Simulation summary

Crystal; Space group; Case; Functional; Remark; Result
SrMgAu2Ge2; P-3m1; -; r2SCAN+SOC; -; formation energy -0.6 eV per atom
SnSi2Ge3; Cc; neutral V_Sn, 36-atom cell, from the pure elements; PET-OMAD-S (machine-learned potential); -; formation energy 2.3 eV
Mg2Cd3Se3Te2; Cm; neutral V_Te (next to 1 Cd and 3 Mg), 30-atom cell; DFT (r2SCAN); -; "calculated widest gap near the Fermi level 0.590 eV; calculated gap between filled and empty levels 0.590 eV"
Pt2Pd9Cu; P4/mmm; -; hybrid DFT (HSE06); -; bulk modulus 187 GPa
SrSnGeO5; C2/c; In substituting for Ge, 1 in 4; r2SCAN+rVV10; -; substitution energy 3.6 eV
YTlSeTe; P-6m2; (11-20) surface plane, 10.5 Å film; HSEsol; doubtful: it includes the strain energy of another functional's geometry; surface energy 0.5 J/m²
Cd2ZnSe3; P31m; (10-10) surface, 18.8 Å film; DFT (r2SCAN); -; surface energy 0.3 J/m²
Zr4CSb2As; -; (11-20) film, about 7 Å thick; DFT-LDA; -; work function 4.0 eV
Pd7BiAs2; Fmmm; neutral V_Pd (12-fold site), 30-atom cell; r2SCAN+SOC; -; density of states within about 0.4 eV of the Fermi level 0.495 states/eV per atom
LaCr4Se8; R-3m; Mn_Cr (site 2 of 2), 1 in 8; DFT-LDA; doubtful: it includes the strain energy of another functional's geometry; substitution energy 0.1 eV
TiMo2S5Se; Cm; two-dimensional (2D) nanosheet, 2 layers; r2SCAN+D3(BJ); -; "mean distance to the nearest neighbour 2.407 Å; height between the outermost atoms 9.379 Å; mean spacing of the layers 6.109 Å"
ordered Zr0.625Ti0.375N; P4/mmm; -; SOGGA; -; density of states within about 0.4 eV of the Fermi level 0.380 states/eV per atom
At2Br; -; I_Br in a sheet, 1 in 12; hybrid DFT (HSE06); doubtful: it relaxed to a cell whose proportions differ from the given one's by over 8%; "calculated widest gap near the Fermi level 2.311 eV; calculated gap between filled and empty levels 2.311 eV"
BaCuBiTe3; P2_1/m; -; hybrid DFT (HSE06); -; formation energy -0.8 eV per atom
zinc tetracyanoborate (ZnB2C8N8); P-3m1; two-dimensional (2D) nanosheet, 2 layers; rev-vdW-DF2; -; electron affinity 5.1 eV
Hf4InAlN2; Amm2; -; DFT (r2SCAN); -; density of states within about 0.4 eV of the Fermi level 0.324 states/eV per atom
CoTeI; Pmmn; -; DFT (r2SCAN); -; density of states within about 0.2 eV of the Fermi level 0.339 states/eV per atom
KAcSeTe; R3m; neutral V_Te, 28-atom cell, from the pure elements; SevenNet-0 (machine-learned potential); -; formation energy 2.4 eV
Zr6FeGa2; P-62m; -; PET-OMat-S (machine-learned potential); -; volume 20 Å³ per atom
Cd5S2SeTe2; Cm; (010) surface plane, 4.3 Å film; DFT-LDA; doubtful: it includes the strain energy of another functional's geometry; surface energy 0.3 J/m²
PtPdAuBi; F-43m; neutral V_Bi, 32-atom cell; DFT-LDA; doubtful; density of states within about 0.4 eV of the Fermi level 0.474 states/eV per atom
TaNbC2; I41/amd; (001) surface, 4.4 Å film; r2SCAN+SOC; doubtful; work function 3.2 eV
CaVAs2O8; C2/m; (100) surface plane, 12.0 Å film; HSEsol; -; magnetic moment 0.0 μB per atom
rhombohedral ScCuO2; -; Bi_Cu, 1 in 7; PBEsol+U; doubtful: differences from other cells or methods may come from unequal k-meshes, smearings or other settings; largest spin moment on one atom 0.667 μB